Relaxed structures from a DFT study of interstitial Cu at the In core of the perfect 60° dislocation in InP (F-43m)

They can include metastable forms and reference structures, such as a clean host or a free molecule. Learned potentials proposed many of the starting structures, and made any amorphous part.

The defect in the dipole's cell (CuIn288P288, charge +1), relaxed in r2SCAN:
577
Lattice="19.6787 -20.5315 -0.9592 23.5939 20.5315 0.4259 0 0 16.707" pbc="T T T"
P 23.923 -3.84 -0.058
In 19.043 -2.968 -0.065
P 16.703 -3.873 0.042
In 26.33 -2.981 -0.049
P 21.704 -7.247 0.127
P 29.081 -7.183 0.14
In 24.108 -6.4 0.094
P 31.581 -3.561 0.084
P 21.512 -17.52 0.214
In 23.973 -16.646 0.207
P 24.131 -14.079 0.226
In 26.578 -13.249 0.231
P 26.634 -10.662 0.194
In 21.771 -9.806 0.203
In 29.068 -9.8 0.219
In 16.9 -6.409 0.21
In 31.504 -6.223 0.197
P 11.41 -0.622 0.239
In 16.805 -16.657 0.279
P 16.943 -14.108 0.342
In 19.34 -13.226 0.267
P 19.372 -10.672 0.264
In 14.617 -9.834 0.402
P 14.544 -7.307 0.413
In 34.201 -2.858 0.413
P 12.238 -10.7 0.539
In 12.053 -3.074 0.458
In 9.818 -6.606 0.645
P 42.137 -0.451 0.592
In 37.465 0.472 0.638
P 34.998 -0.393 0.692
P 7.402 -7.322 0.77
P 9.793 -4.119 0.804
P 37.996 2.983 0.776
In 5.348 -2.924 0.933
In 35.852 7.318 0.894
In 33.442 4.082 0.951
P 33.436 6.585 1.008
P 6.031 -0.44 1.144
In 1.323 0.482 1.111
P 31.085 3.199 1.072
In 31.01 10.695 1.111
In 8.566 0.394 1.166
P 9.206 2.907 1.196
In 28.652 7.364 1.18
P 28.612 9.886 1.211
In 11.788 3.609 1.279
P 11.764 6.257 1.257
P 26.305 6.432 1.306
In 14.178 7.206 1.322
P 14.197 9.825 1.26
P 21.479 9.814 1.346
In 16.632 10.663 1.327
In 23.876 10.697 1.309
P 16.709 13.254 1.33
P 23.941 13.256 1.347
In 26.338 14.158 1.3
P 16.848 2.959 1.443
In 26.438 3.888 1.359
P 19.108 6.392 1.384
In 21.511 7.251 1.371
In 19.156 14.069 1.369
P 26.532 16.708 1.397
P 14.913 -0.55 1.466
P 24.1 2.966 1.469
In 19.254 3.826 1.472
P 19.42 16.635 1.484
In 21.876 17.564 1.456
In 17.253 0.408 1.631
P 22.153 -0.457 1.723
P 29.316 -0.411 1.712
In 24.515 0.434 1.712
P 20.274 -3.842 2.044
In 22.654 -2.982 2.005
In 31.412 0.873 2.017
P 27.68 -3.795 2.068
In 15.492 -2.998 2.111
In 30.12 -2.883 2.118
P 25.367 -7.235 2.194
In 20.48 -6.392 2.209
In 27.787 -6.373 2.212
In 20.354 -16.645 2.308
P 20.517 -14.089 2.349
In 22.936 -13.221 2.315
P 22.984 -10.656 2.292
P 30.268 -10.718 2.319
In 25.406 -9.81 2.275
P 18.102 -7.265 2.299
P 32.719 -7.157 2.307
P 17.931 -17.556 2.354
In 15.799 -13.218 2.442
In 18.183 -9.81 2.357
P 15.8 -10.683 2.478
In 13.354 -6.468 2.514
In 35.188 -6.389 2.456
P 13.211 -3.949 2.525
P 35.386 -3.806 2.5
In 11.043 -9.896 2.643
In 37.896 -2.975 2.588
P 11.007 -7.39 2.716
P 38.56 -0.474 2.704
In 41.015 0.45 2.686
In 34.031 0.688 2.835
In 6.278 -6.432 2.876
In 8.766 -3.166 2.92
In 36.941 3.94 2.88
P 6.364 -3.899 3.002
P 34.552 3.168 3.013
P 37.006 6.463 2.968
In 32.253 7.387 3.113
P 2.442 -0.418 3.195
In 4.914 0.474 3.228
In 29.908 4.061 3.174
P 32.212 9.897 3.184
P 9.515 -0.724 3.285
P 5.473 3.003 3.253
In 7.985 3.805 3.279
P 8.097 6.391 3.283
P 29.862 6.567 3.254
In 10.562 7.19 3.332
In 12.993 10.745 3.333
In 27.438 10.735 3.311
In 13.55 0.262 3.43
P 13.13 2.845 3.389
P 15.443 6.373 3.426
In 25.105 7.288 3.397
P 17.852 9.814 3.421
P 25.06 9.838 3.39
In 20.273 10.664 3.434
P 27.472 13.272 3.375
In 22.772 14.116 3.444
P 27.64 3.019 3.452
In 15.545 3.784 3.5
In 22.886 3.845 3.544
P 22.728 6.4 3.462
In 17.865 7.234 3.462
P 20.354 13.233 3.456
P 23.01 16.673 3.53
In 25.432 17.6 3.5
P 20.508 2.972 3.579
P 18.533 -0.451 3.762
P 25.754 -0.464 3.833
In 20.905 0.429 3.775
In 28.068 0.509 3.763
P 23.931 -3.839 4.117
In 19.042 -2.967 4.111
In 26.341 -2.981 4.122
P 16.702 -3.872 4.218
P 21.705 -7.247 4.303
P 29.082 -7.183 4.316
In 24.11 -6.399 4.27
P 31.572 -3.562 4.272
P 21.511 -17.521 4.39
In 23.972 -16.646 4.383
P 24.131 -14.08 4.403
In 19.34 -13.227 4.442
In 26.578 -13.249 4.407
P 19.372 -10.673 4.441
P 26.635 -10.662 4.37
In 21.772 -9.806 4.379
In 29.069 -9.799 4.395
In 16.9 -6.409 4.386
In 31.506 -6.221 4.371
P 11.411 -0.621 4.416
In 16.803 -16.663 4.45
P 16.944 -14.113 4.518
In 14.616 -9.833 4.578
P 14.543 -7.306 4.589
In 12.052 -3.074 4.636
In 34.19 -2.884 4.591
P 12.237 -10.698 4.716
In 9.818 -6.605 4.822
P 42.135 -0.455 4.764
In 37.464 0.454 4.797
P 7.402 -7.321 4.947
P 34.995 -0.411 4.876
P 9.792 -4.118 4.981
P 37.997 2.97 4.951
In 5.355 -2.923 5.111
In 33.445 4.074 5.125
In 35.85 7.321 5.07
P 31.086 3.195 5.249
P 33.436 6.579 5.184
P 6.035 -0.438 5.32
In 8.569 0.395 5.343
In 1.317 0.48 5.285
In 31.009 10.696 5.287
P 9.207 2.908 5.372
P 11.766 6.26 5.433
In 28.652 7.364 5.355
P 14.199 9.831 5.435
P 28.611 9.887 5.387
In 11.789 3.611 5.455
In 26.437 3.888 5.533
P 26.304 6.432 5.481
In 14.179 7.211 5.498
In 21.511 7.252 5.547
P 21.479 9.815 5.519
In 16.634 10.673 5.503
In 23.876 10.696 5.486
P 16.715 13.263 5.505
P 23.942 13.254 5.524
In 19.161 14.096 5.545
In 26.338 14.158 5.477
P 14.913 -0.55 5.643
P 16.848 2.96 5.62
P 24.1 2.966 5.644
In 19.254 3.827 5.648
P 19.107 6.394 5.559
P 19.398 16.66 5.615
P 26.543 16.706 5.573
In 21.857 17.56 5.618
In 17.254 0.408 5.808
P 22.153 -0.457 5.897
P 29.314 -0.411 5.891
In 24.515 0.434 5.885
P 20.274 -3.842 6.219
P 27.677 -3.796 6.249
In 22.654 -2.982 6.177
In 31.41 0.872 6.201
In 15.492 -2.998 6.288
In 30.116 -2.883 6.297
P 25.367 -7.235 6.37
In 20.48 -6.392 6.384
In 27.788 -6.374 6.387
P 17.931 -17.556 6.529
In 20.354 -16.645 6.483
P 20.518 -14.089 6.525
In 22.936 -13.221 6.491
P 22.985 -10.656 6.469
P 30.269 -10.718 6.496
In 18.183 -9.81 6.532
In 25.406 -9.81 6.451
P 18.102 -7.266 6.475
P 32.719 -7.156 6.483
In 15.799 -13.218 6.615
In 35.188 -6.39 6.63
P 15.8 -10.683 6.654
In 13.354 -6.468 6.692
P 13.212 -3.949 6.702
P 35.386 -3.807 6.697
In 37.897 -2.975 6.731
In 11.042 -9.896 6.821
P 11.007 -7.39 6.893
P 38.56 -0.475 6.877
In 41.015 0.451 6.854
In 34.034 0.685 7.006
In 36.941 3.94 7.048
In 6.277 -6.432 7.054
In 8.766 -3.166 7.099
P 37.005 6.463 7.143
P 6.363 -3.898 7.183
P 34.553 3.165 7.191
In 29.906 4.062 7.347
In 32.252 7.387 7.286
P 2.443 -0.418 7.368
In 4.916 0.474 7.403
P 5.474 3.004 7.428
P 29.862 6.568 7.429
P 32.212 9.897 7.359
P 9.515 -0.724 7.462
In 7.985 3.805 7.456
P 8.097 6.391 7.46
In 10.562 7.19 7.509
In 12.994 10.746 7.508
In 27.438 10.735 7.488
In 13.55 0.263 7.606
P 13.13 2.846 7.566
P 27.638 3.022 7.627
P 15.443 6.374 7.601
P 22.729 6.4 7.637
In 17.865 7.235 7.638
In 25.105 7.288 7.574
P 17.852 9.815 7.595
P 25.06 9.838 7.568
In 20.274 10.664 7.607
P 20.356 13.233 7.627
P 27.472 13.272 7.553
In 22.774 14.116 7.62
In 15.545 3.785 7.676
In 22.886 3.845 7.72
P 23.014 16.673 7.689
In 25.435 17.601 7.67
P 20.508 2.972 7.755
P 18.534 -0.452 7.939
In 28.061 0.512 7.935
P 25.749 -0.464 8.009
In 20.905 0.429 7.951
P 23.923 -3.841 8.292
In 19.043 -2.968 8.287
In 26.329 -2.981 8.294
In 24.108 -6.401 8.445
P 16.703 -3.873 8.395
P 26.635 -10.661 8.547
P 21.704 -7.247 8.479
P 29.082 -7.182 8.492
In 31.505 -6.22 8.546
P 31.581 -3.56 8.459
P 21.513 -17.519 8.566
In 16.804 -16.657 8.621
In 23.974 -16.645 8.559
P 24.132 -14.079 8.579
In 19.34 -13.226 8.618
In 26.578 -13.249 8.584
P 19.372 -10.672 8.617
In 21.771 -9.806 8.555
In 29.069 -9.799 8.571
In 16.9 -6.409 8.563
P 11.411 -0.621 8.593
P 16.943 -14.108 8.693
In 14.616 -9.834 8.755
P 14.543 -7.307 8.766
In 12.053 -3.074 8.813
In 34.212 -2.859 8.777
P 12.238 -10.7 8.892
P 42.14 -0.45 8.935
In 9.818 -6.605 8.999
In 37.466 0.472 8.957
P 7.402 -7.321 9.123
P 34.998 -0.395 9.065
P 37.996 2.982 9.125
P 9.794 -4.118 9.159
In 35.851 7.318 9.247
In 5.349 -2.923 9.29
In 33.442 4.081 9.296
P 31.083 3.2 9.424
P 33.435 6.584 9.358
P 6.032 -0.439 9.497
In 8.567 0.394 9.519
In 1.325 0.482 9.458
P 9.207 2.907 9.549
In 28.652 7.364 9.531
In 31.01 10.695 9.463
In 11.789 3.61 9.632
P 11.765 6.259 9.609
P 14.197 9.827 9.61
P 28.612 9.886 9.564
In 26.437 3.888 9.71
P 19.108 6.392 9.734
P 26.305 6.432 9.658
In 14.179 7.207 9.674
In 21.511 7.25 9.722
P 21.479 9.813 9.693
In 16.632 10.665 9.679
In 23.876 10.697 9.663
P 16.711 13.256 9.681
P 23.941 13.256 9.702
In 19.159 14.07 9.719
In 26.338 14.159 9.654
P 19.428 16.638 9.744
P 14.913 -0.55 9.819
P 16.848 2.959 9.796
P 24.099 2.966 9.821
In 19.254 3.825 9.824
P 26.533 16.708 9.752
In 21.882 17.565 9.777
In 17.254 0.408 9.984
P 22.152 -0.457 10.075
P 29.306 -0.404 10.064
In 24.513 0.434 10.062
P 20.273 -3.842 10.396
P 27.659 -3.799 10.421
In 22.653 -2.982 10.355
In 31.405 0.874 10.365
P 25.364 -7.237 10.546
In 15.493 -2.998 10.465
In 30.084 -2.879 10.451
P 22.983 -10.656 10.645
In 25.404 -9.811 10.627
In 20.48 -6.392 10.562
In 27.783 -6.377 10.56
P 17.934 -17.539 10.704
In 20.359 -16.639 10.659
P 20.518 -14.085 10.701
In 22.937 -13.22 10.668
P 30.266 -10.721 10.672
In 18.183 -9.811 10.71
P 18.102 -7.266 10.652
P 32.714 -7.163 10.658
In 15.799 -13.219 10.793
P 15.8 -10.683 10.831
In 35.182 -6.406 10.805
In 38.025 -2.909 10.827
In 13.354 -6.468 10.868
P 13.213 -3.949 10.879
P 35.42 -3.81 10.937
In 11.043 -9.896 10.997
P 38.575 -0.425 11.048
In 41.037 0.474 11.023
P 11.007 -7.391 11.069
In 6.278 -6.433 11.23
In 34.025 0.709 11.184
In 36.941 3.94 11.229
In 8.765 -3.166 11.275
P 37.006 6.462 11.321
P 6.363 -3.899 11.358
P 34.549 3.182 11.367
P 2.441 -0.418 11.546
In 29.905 4.063 11.525
In 32.252 7.388 11.463
P 32.212 9.898 11.535
P 9.515 -0.725 11.638
In 4.916 0.474 11.581
P 5.473 3.004 11.605
In 7.985 3.804 11.632
P 8.096 6.39 11.636
P 29.861 6.569 11.606
P 13.129 2.844 11.742
In 10.561 7.188 11.685
P 25.061 9.837 11.744
In 12.993 10.737 11.684
In 27.438 10.734 11.665
P 27.472 13.271 11.729
In 13.549 0.261 11.783
P 27.637 3.022 11.805
P 15.442 6.37 11.778
P 22.728 6.4 11.814
In 17.865 7.227 11.813
In 25.105 7.287 11.751
P 17.853 9.806 11.77
In 20.275 10.652 11.784
P 20.357 13.223 11.801
In 22.773 14.112 11.8
P 20.508 2.972 11.932
In 15.545 3.782 11.853
In 22.886 3.845 11.898
P 22.994 16.674 11.871
In 25.428 17.601 11.851
P 18.534 -0.452 12.116
In 20.905 0.429 12.128
In 28.061 0.512 12.117
P 25.749 -0.463 12.187
P 23.922 -3.841 12.47
In 19.043 -2.968 12.465
In 26.328 -2.98 12.476
In 24.108 -6.401 12.623
P 16.703 -3.873 12.572
P 31.504 -3.579 12.621
P 21.514 -17.514 12.744
In 23.975 -16.644 12.736
P 26.632 -10.664 12.724
In 21.77 -9.807 12.732
In 29.065 -9.805 12.748
P 21.704 -7.247 12.656
P 29.071 -7.188 12.669
In 16.9 -6.409 12.74
In 31.495 -6.246 12.724
In 16.8 -16.663 12.803
P 24.131 -14.078 12.756
In 26.578 -13.25 12.761
In 19.339 -13.228 12.796
P 19.371 -10.674 12.794
P 11.411 -0.621 12.771
P 16.941 -14.112 12.871
In 14.617 -9.834 12.932
P 14.544 -7.307 12.943
In 34.03 -2.823 12.939
Cu 36.701 -3.841 13.006
In 12.052 -3.074 12.99
P 12.238 -10.698 13.069
P 42.137 -0.422 13.117
In 37.447 0.449 13.147
In 9.819 -6.606 13.176
P 34.966 -0.401 13.233
P 7.403 -7.322 13.3
P 9.793 -4.119 13.335
P 37.991 2.965 13.303
In 35.851 7.32 13.424
In 5.349 -2.923 13.465
In 33.439 4.085 13.478
P 33.434 6.588 13.537
In 1.334 0.489 13.639
P 31.082 3.2 13.602
In 31.01 10.695 13.641
P 6.032 -0.439 13.674
In 8.568 0.394 13.696
P 9.206 2.907 13.726
In 28.652 7.364 13.709
P 28.612 9.886 13.741
In 11.788 3.607 13.809
P 11.763 6.256 13.786
P 26.305 6.432 13.836
P 14.194 9.821 13.788
In 23.877 10.694 13.839
In 26.339 14.158 13.831
In 26.437 3.888 13.889
P 19.107 6.391 13.912
In 14.177 7.202 13.851
In 21.511 7.249 13.9
P 21.479 9.812 13.873
In 16.632 10.645 13.856
P 16.705 13.238 13.859
P 23.943 13.253 13.878
In 19.163 14.036 13.897
P 26.533 16.707 13.928
P 14.913 -0.55 13.996
P 16.848 2.959 13.973
P 24.099 2.967 13.999
In 19.254 3.825 14.002
P 19.386 16.625 13.968
In 21.913 17.598 13.97
P 29.308 -0.406 14.245
In 17.254 0.407 14.161
In 24.514 0.435 14.242
P 22.153 -0.457 14.252
In 22.653 -2.982 14.534
P 20.273 -3.842 14.574
P 27.66 -3.798 14.604
In 15.493 -2.998 14.642
In 31.4 0.881 14.561
P 25.364 -7.237 14.724
In 20.48 -6.392 14.739
In 27.784 -6.376 14.744
In 30.085 -2.877 14.667
In 20.358 -16.639 14.839
In 22.936 -13.22 14.845
P 22.983 -10.656 14.822
P 30.263 -10.724 14.85
In 25.405 -9.811 14.806
P 18.102 -7.266 14.829
P 32.704 -7.173 14.838
P 17.933 -17.54 14.885
P 20.518 -14.085 14.879
In 18.183 -9.811 14.887
In 15.799 -13.219 14.97
P 15.8 -10.683 15.008
In 13.354 -6.468 15.045
In 35.17 -6.422 14.988
P 35.375 -3.826 14.977
P 13.213 -3.949 15.055
In 11.043 -9.896 15.174
P 11.007 -7.391 15.246
In 38.013 -2.916 15.196
P 38.568 -0.424 15.236
In 41.034 0.472 15.222
In 6.278 -6.433 15.407
In 34.022 0.71 15.366
In 36.942 3.939 15.404
P 6.362 -3.9 15.534
In 8.765 -3.167 15.451
P 34.55 3.182 15.544
P 37.007 6.461 15.496
In 32.252 7.389 15.642
P 2.44 -0.419 15.725
In 29.906 4.064 15.704
P 32.212 9.899 15.713
P 9.514 -0.726 15.816
In 4.915 0.473 15.758
P 5.473 3.003 15.783
In 7.984 3.803 15.81
P 8.095 6.388 15.814
P 29.862 6.57 15.784
In 27.438 10.734 15.842
P 13.129 2.844 15.919
In 10.559 7.185 15.863
In 25.106 7.287 15.928
P 25.06 9.837 15.921
In 12.988 10.73 15.864
P 27.472 13.271 15.906
In 13.548 0.261 15.96
P 27.638 3.022 15.983
In 15.545 3.782 16.03
P 15.442 6.37 15.956
P 22.728 6.4 15.992
In 17.865 7.227 15.993
P 17.853 9.806 15.953
In 20.274 10.653 15.964
P 20.356 13.224 15.988
In 22.773 14.112 15.972
In 25.427 17.601 16.027
P 20.508 2.972 16.109
In 22.886 3.845 16.075
P 22.992 16.674 16.056
P 18.534 -0.452 16.293
In 20.905 0.429 16.306
In 28.062 0.512 16.297
P 25.75 -0.464 16.365
